AgMgGaTe3 (Cm, No. 8), (010) surface plane
functional: the study of adsorption in HSE06+D4 (starting from r²SCAN+rVV10's structures)
adsorption energy of CO by HSE06+D4: -0.52 eV

BaLu2O4 (Pnma, No. 62)
functional: r2SCAN meta-GGA
magnetic moment: 0.0 μB per atom

Tb4HgS2 (Cmcm, No. 63)
functional: r2SCAN meta-GGA
formation energy: -1.5 eV per atom

Rh4B (P4/mbm, No. 127), NSP calculation
functional: r2SCAN meta-GGA
volume: 13 Å³ per atom

cubic Sc2O3 (Ia-3, No. 206)
functional: HSE06 hybrid DFT
calculated band gap: 5.7 eV
experiment: band gap 6.0 eV (approximate)

Lu2MnS4 (Fd-3m), (310) surface
functional: r2SCAN meta-GGA
surface energy: 0.8 J/m²

RbNaS2O7 (P-1)
functional: r2SCAN meta-GGA
volume: 15 Å³ per atom

AlZr3N2 (P63/mmc, No. 194), (20-21) surface plane
functional: r²SCAN+rVV10
surface energy: 2.0 J/m²

Bi4GeSe4 (P-3m1, No. 164)
functional: r²SCAN+rVV10
formation energy: -0.3 eV per atom

LaNiSn (Pnma)
functional: DFT (PBEsol)
shear modulus: 34 GPa
Young's modulus: 89 GPa

ordered Hf0.75Zr0.25O2 (P-1, No. 2)
functional: r2SCAN meta-GGA
density: 9.00 g/cm³
energy above competing phases: 0 meV/atom
cohesive energy: 7.75 eV/atom

CaIrZn2 (Pnma, No. 62)
functional: r2SCAN meta-GGA
volume: 19 Å³ per atom

PtSeS (P3m1, No. 156), (11-20) surface plane
functional: RPBE
remark: on (11−20), C next to Pt, O to Se, at a higher saddle than the lowest, with the bond at 1.90 Å
transition-state energy for splitting CO2 in RPBE: 1.80 eV

RbIr2Sb2 (I4/mmm, No. 139), O interstitial
functional: r²SCAN+rVV10
binding energy of one added O atom: 2.12 eV
volume that one added O atom takes up: 16.7 Å³
change of the cell's net moment with one O atom added: 0.00 μB

Sr3La4O9 (Cc, No. 9)
functional: HSE06 hybrid DFT
calculated band gap: 5.3 eV

Cd2BeO3 (Cmc21)
functional: HSE06 hybrid DFT
calculated least direct gap: 2.41 eV

BaSnS3 (Pnma, No. 62)
functional: r²SCAN+rVV10
magnetic moment: 0.0 μB per atom

ZnSnAs2 (R3m, No. 160), (0001) surface plane
functional: r²SCAN+rVV10
surface energy: 0.5 J/m²

Zr2NiGa3 (Cm, No. 8), H interstitial
functional: r2SCAN meta-GGA
binding energy of one added H atom: 0.46 eV
volume that one added H atom takes up: 1.1 Å³
change of the cell's net moment with one H atom added: 0.00 μB

Sr3Ga2O6 (R-3c, No. 167)
functional: r2SCAN meta-GGA
shear modulus: 37 GPa
Young's modulus: 98 GPa

Ti4VGe3 (I4/mcm)
functional: r2SCAN meta-GGA
formation energy: -0.7 eV per atom

BaRh2B2 (I4/mmm, No. 139)
functional: r2SCAN meta-GGA
density: 6.93 g/cm³
energy above competing phases: -44 meV/atom
cohesive energy: 5.64 eV/atom
states at Fermi level: 0.22 per eV per atom

Ca2ZnN (Cmcm, No. 63)
functional: r2SCAN meta-GGA
density: 3.26 g/cm³
energy above competing phases: 61 meV/atom
cohesive energy: 3.27 eV/atom
states at Fermi level: 0.34 per eV per atom

ZnSc2Se4 (Fd-3m, No. 227), (100) surface plane, atoms: as cut
functional: r²SCAN+rVV10
semilocal ionisation energy: 4.80 eV
semilocal electron affinity: 4.33 eV